According to PBE+D3(BJ), a sheet of 2H-CdI2 (P-3m1) (2 layers) has a ⟨d_NN⟩ of 2.999 angstrom, a height difference Δz between the highest and lowest atoms of 10.33 angstrom and a mean layer spacing of 6.857 angstrom.